4H-SiC, point defect Ga_Si, polytype 4H, site Si_h, q = -1, N_def = 1E20 cm^-3, T = 300 K, BTE-RTA, carrier scattering excluded
functional: PBEsol (partly with r2SCAN force constants) + T-matrix and Boltzmann transport
remark: the same calculation in r2SCAN missed its lab check on dopants that give free carriers; the defect's scattering is probably a little low; from a small supercell, whose images affect the defect strongly
ν at 50% cumulative κ_L: 2.9 THz
phonon mean-free-path threshold below which 50% of heat conduction occurs: 1000 nm